DFT results

Within rev-vdW-DF2, the band of the rock of CH3 bonded to N (the 2nd highest in wavenumber of 3 such; 3 modes per cell) at the reacting site after the step Ge-O-H* + Hf(NMe2)4 → Ge-O-Hf(NMe2)3* + HNMe2 (earlier: GeCl4 binds at O-H and loses Cl as HCl, then H2O replaces the grafted group's Cl with OH, releasing HCl (three times)) on OH-terminated α-cristobalite SiO2(101) with 4.9 single Si-OH groups per nm² (cell covering 1.6 square nanometres) (remark: not checked against measurements; the product may have lower forms) is found to have an integrated IR absorption intensity per cell, polarised along the surface normal of 8.9 km/mol.